Simulation summary

Calculations on H_ad–Ti_Mo complex, free-standing 2H-phase MoSe₂ single layer with rev-vdW-DF2 (remark: the same atoms are lower as another defect; not checked against measurements) yield a formation energy when neutral (from hcp Ti, H2 gas and bcc Mo) of 0.19 eV.

With PBEsol, we obtain for ditantalum nitride (Ta₂N) [P3̄m1, #164] (remark: not checked against measurements) a Fermi surface area summed over both spins of 30.1 Å⁻², a mean Fermi velocity of 7.82 ×10⁵ m/s and a density of states at the Fermi level of 0.349 states/(eV atom).

With PBEsol, we obtain for N at the coherent interface of Rh(111) with Ru(0001) (one solute atom per 0.75 nm², matched at 1:1 surface cells, rotated by 0°, Ru strained by -0.6% and -0.6%) (remark: not checked against measurements; an idealized interface, with no sites tried inside the Ru) a segregation energy from an interstitial site in bulk Rh (negative if bound) (most stable site) of -0.12 eV.

With scalar-relativistic r2SCAN, we obtain for an isolated pair of neutral Na and Zn atoms (lowest electronic state found, head-on collision, by centre-of-mass energy) (remark: not checked against measurements) a distance of closest approach (at 1 eV) of 2.141 Å, a distance of closest approach (at 3 eV) of 1.813 Å, a distance of closest approach (at 10 eV) of 1.421 Å, a distance of closest approach (at 30 eV) of 1.129 Å, a distance of closest approach (at 100 eV) of 0.872 Å and a distance of closest approach (at 300 eV) of 0.646 Å.

With LAK on r2SCAN geometries, we obtain for an O atom (bonded to 3 In and 1 Zn; 3.86 Å from the defect) at interstitial H (charge +1; as a hydroxyl; nearest metals Zn at 2.4 Å, Ga at 2.5 Å, Ga at 2.5 Å, In at 2.6 Å and In at 3.0 Å) in InGaZnO₄ (amorphous, low density, 5.53 g/cm³) (remark: such values missed their lab check; a learned potential made the glass) a quadrupole coupling C_Q of ¹⁷O of -2.44 MHz.

With r2SCAN+rVV10//rev-vdW-DF2, we obtain for the reaction RhF6* → RhF5* + F* on Rh(111) (remark: the same calculation in rev-vdW-DF2 missed its lab check; the slab's lower magnetic state isn't used) an energy of the transition state relative to the gas-phase reactant of -4.65 eV.

Calculations on the isolated neutral B–Ba diatomic system (lowest-energy electronic solution found, head-on encounter, energy as E_CM) with scalar-relativistic PBE0 (remark: not checked against measurements) yield a distance of closest approach (at 1000 eV) of 0.4156 Å and a distance of closest approach (at 3000 eV) of 0.2606 Å.

With optB86b-vdW on r2SCAN geometries, we obtain for vacancy-mediated migration of Pt in pentatitanium trisilicide (Ti₅Si₃) [P6₃/mcm, #193] (replacing titanium, paired with a vacancy on the Ti sublattice, rich limits from elemental solids or vacancy formation energy falling to zero, secondary compounds ignored) (remark: the same calculation in r2SCAN missed its lab check; a lower electronic state may exist; diffusion in real samples may be far faster) an activation energy of diffusion with equilibrium vacancies (Ti-rich) of 5.04 eV and an activation energy of diffusion with equilibrium vacancies (Si-rich) of 3.80 eV.

Calculations on MoO2Br2 adsorbed on AlN(0001), with NH2 on three in four of the top Al atoms and NH3 on the rest (1.00 nm² cell, gas at 10 Pa) with transition-state theory on optB88-vdW//r2SCAN+rVV10 (remark: not checked against measurements; includes a surface proton's move; the polar slab has an unscreened field) yield a log10 of the equilibrium fractional coverage by the intact molecule, ignoring reactions (250 °C) of -9.3.

With ωB97M-V//r2SCAN+rVV10, we obtain for NH₃ adsorption on Si(100)-2×1 with a single H on each atom of every dimer (intact molecule, surface coverage 0.85 nm^-2) (remark: not checked against measurements) an adsorption energy (negative if bound) of -0.31 eV.

With r2SCAN-D4//ωB97X-D3(BJ), we obtain for the gas-phase dissociative electron attachment e⁻ + AgCp → Ag + Cp⁻ (remark: not checked against measurements) a thermochemical threshold energy at 0 K of -0.23 eV.

Calculations on Ga_Hf in hafnium orthosilicate (HfSiO₄) [I4₁/amd, #141] with r2SCAN with HSE06 band edges (remark: this method missed its lab check) yield a highest stable charge of 1 e and a lowest stable charge of -3 e.

With ωB97X-D3(BJ), we obtain for the gas-phase reaction Si(CH3)3(OCH3) + Si(OH)(OSiH3)3 → Si(OH)(CH3)3 + Si(OCH3)(OSiH3)3 (second reactant: a molecular model of a lone silanol; surface modeled: silica) a Si-O distance (new bond in the first product) of 1.66 Å, a Si-O Mayer bond order (new bond in the first product) of 1.19, a Hirshfeld charge on the Si in the first product of 0.44 e, a Si-O distance (new bond in the second product) of 1.62 Å, a Si-O Mayer bond order (new bond in the second product) of 1.24 and a Hirshfeld charge on the Si at the reaction site in the second product of 0.60 e.

With transition-state theory on optB88-vdW//r2SCAN+rVV10 (no better than guessing on published processes), we obtain for the initial uptake of isopropoxodimethylaluminium after the inhibitor bis(dimethylamino)dimethylsilane (100 Pa; a layer with a one-molecule gap in each cell wherever it stays) on bare Cu(111) surface relative to amorphous SiO₂ with 4.1 OH nm⁻² (at 10 Pa precursor) (remark: r2SCAN+rVV10 missed its lab check on sticking probabilities; first steps on ideal surfaces, not a film's selectivity; one patch of a glass that a learned potential made; the limits are for a further step that takes 1 s or no time; the reference surface relaxed to a lower form; the slab has a lower form; this approach missed its lab check on selectivity; uptake on Cu(111) may be too high; uptake on SiO2 may be too high) a lower limit of log10 of the uptake rate on Cu(111) over that on SiO2 (350 °C) of -1.1 and a upper limit of log10 of the uptake rate on Cu(111) over that on SiO2 (350 °C) of 0.0.

With r2SCAN+rVV10, we obtain for the reaction SiH2Cl2(g) + H* → SiH2Cl* + HCl(g) (exchange with a surface group; the two bonds swap partners) at a surface Si atom at a step's edge on H-covered 4H-SiC(000-1) with bilayer steps (2.62 nm² cell) a Bader charge of the reacting H atom at the transition state of -0.12 e and a Bader charge of the reacting Cl atom at the transition state of -0.53 e.

Calculations on InGaZnO4 (R3m) with Zr on 25% of the Ga sites (3.1×10²¹ cm⁻³) (crystal with Ga and Zn in separate layers, periodic array of neutral dopants, at the undoped r2SCAN lattice, no spin-orbit coupling) with LAK on r2SCAN geometries (remark: not checked against measurements) yield a Fermi level above the conduction band edge (undoped host with as many electrons in rigid bands) of 1.952 eV and a density of states at the Fermi level (undoped host with as many electrons in rigid bands) of 3.4e+21 per eV per cm³.

With LC-ωPBE-D3(BJ)/SMD//B3LYP-D4 with no outer waters, we obtain for the aqueous conversion of [Al(C6H13NO4)(OH)(H2O)4]²⁺ (octahedral, singlet, ligand bound by 1 carboxyl O, protonated at alcohol O ×2 and amine N) to [Al(C6H12NO4)(H2O)3]²⁺ (octahedral, singlet, ligand bound by 1 alcohol OH, 1 amine N and 1 carboxyl O, protonated at alcohol O and coordinated alcohol O) (balanced by liquid water; ligand, in any protonation state: bicinate) (remark: not checked against measurements) a standard Gibbs energy change at 25 °C of -10.6 kJ/mol.

Calculations on the reaction O-H* + Mo(PhEt)2 → O-Mo(PhEt)(PhEt·H)* (Mo(PhEt)2 = bis(ethylbenzene)molybdenum) at a full inhibitor layer of ethanol (bound by EtOH + OH* → C2H5O* + H2O; 5.4 per nm²) on non-crystalline Al₂O₃ with 7.2 surface OH groups per square nanometer (supercell area 1.11 nm², p_gas = 10 Pa) with transition-state theory on optB88-vdW//r2SCAN+rVV10 (remark: not checked against measurements; a spectator ligand has slipped on or left its metal; crowded by its periodic images; from a constrained structure, not a true saddle; one patch of a glass that a learned potential made; the product can fall back, so it assumes a further step that takes 1 s; the slab has a lower form; with estimated vibrations) yield a log10 of the net rate per site in s⁻¹, ignoring competing reactions (150 °C) of -43.8, a log10 of the net rate per site in s⁻¹, ignoring competing reactions (250 °C) of -38.5 and a log10 of the net rate per site in s⁻¹, ignoring competing reactions (350 °C) of -34.9.

Calculations on the gas-phase dissociative ionization e⁻ + Ir(MeCp)(chd) → Ir(chd)⁺ + MeCp + 2 e⁻ (chd: 1,3-cyclohexadiene) with PBE0-D3(BJ)//ωB97X-D3(BJ) (remark: not checked against measurements) yield a thermochemical threshold energy at 0 K of 11.45 eV.

Calculations on the gas-phase dissociative ionization e⁻ + SbMe2(SMe) → SbMe(SMe)⁺ + CH3 + 2 e⁻ with B2GP-PLYP-D3(BJ)//ωB97X-D3(BJ) (remark: not checked against measurements) yield a thermochemical threshold energy at 0 K of 9.29 eV.

With LDA on rescaled PBEsol geometries, we obtain for the close-packed A-step edge (square microfacet) on the (111) face of iridium (Ir) [Fm3̄m, #225] (one atomic layer in height, derived from (557) without reconstruction, steps separated by terraces of width 13.3 Å) (remark: such dipoles came out smaller than the few measured ones) a step dipole moment per period (positive if it lowers the work function) of 0.132 D.

With rev-vdW-DF2, we obtain for the band of the N-H stretch of NH bonded to two Si (9 modes per cell) on β-Si3N4(0001) with 6.0 Si-H and 6.0 NH per nm² (lateral cell size 1.5 nm²) (remark: such values missed their lab check in r2SCAN+rVV10) a harmonic wavenumber (intensity-weighted mean) of 3431 cm-1.

Calculations on the gas-phase reaction CH3NHCH2CH2N(CH3)CH3 → CH3N(CH2)CH3 + CH3NHCH2 with a collision-limit estimate on CCSD(T)//PBE0-D3(BJ) with Lindemann falloff (remark: not checked against measurements) yield a log10 of an upper bound on the rate constant in s⁻¹ (300 °C, in 100 Pa of N2) of -7.1.

Calculations on the fcc Rh(111) / 1 atomic plane of bcc Ta(110) / fcc Rh(111) junction (layers given from bottom to top, coincidence supercell of 11:9:11 surface cells, strain ≤ 0.4%, close-packed directions rotated by 5° then 5° from one crystal to the next, leads in twin orientation) with r2SCAN + Landauer transport (remark: this method missed its lab check on sharp joins of pure metals; an idealized interface; it has moments that may be an artifact) yield a specific resistance of 1.01 fΩ m², a mean electron reflection probability of 69.0 % and a Landauer conductance per area of 0.6826 ×10¹⁵ S/m².